Computed values

| Crystal | System | Method | Remark | avg. reaction energy, zero to current coverage [eV] | ΔEr averaged over the coverage interval starting at 3.1 nm⁻² and ending at this coverage [eV] |
|---|---|---|---|---|---|
| mixed H/Cl-terminated Ge(100)-(2×1), made from the one-H-per-dimer-atom surface by replacing 4.7 H per nm² with Cl | reaction H(surface) + HCl(g) → Cl(surface) + H2(g), 1.28 nm² cell | rev-vdW-DF2//r2SCAN+rVV10 | r2SCAN+rVV10 missed its lab check on metals | -0.67 | -0.60 |